Simulation summary

[r2SCAN] monoclinic PbSSe5Sn5 [Cm] (remark: doubtful: the cell and its end members may not have kept one structure): energy of mixing ΔE_mix (reference states: PbSn5Se6 and PbSn5S6, both in space group C2/m) = -1.879 meV/atom